Calculated properties

(001) face of monoclinic HfO₂, reconstructed while bare and then modified by replacing O with 2 F at 8.5 per nm², recoil ejection of F from the surface, T = 0 K, cell area A = 1.06 nm², outward recoil ⊥ surface, F bound to 3 substrate Hf atoms, height −2.54 Å relative to the topmost atom; DFT (r2SCAN) (remark: not checked against measurements); unrelaxed binding energy of F (cost of removal as a neutral atom, all atoms fixed): 7.50 eV
bare amorphous InGaZnO4, recoil ejection of O from the surface, kick along the outward normal to the O atom, which has 1 O-Zn and 2 O-Ga bonds to the surface and lies 0.90 Å below the highest atom, 1.16 nm² cell at 0 K; PBEsol on r2SCAN geometries (remark: not checked against measurements; a learned potential made the glass); unrelaxed binding energy of O (cost of removal as a neutral atom, all atoms fixed): 7.61 eV